1. Ga2Al4Zn2Fe [Amm2]: PBEsol (remark: doubtful: the cell and its end members may not have kept one structure) FeZn2Al6–FeZn2Ga6 mixing energy (P-62m endmembers as reference) -5.349 meV per atom
2. Ga3Al3Zn2Fe [P-62m]: PBEsol (remark: doubtful: the cell and its end members may not have kept one structure) FeZn2Al6–FeZn2Ga6 mixing energy (P-62m endmembers as reference) -8.652 meV per atom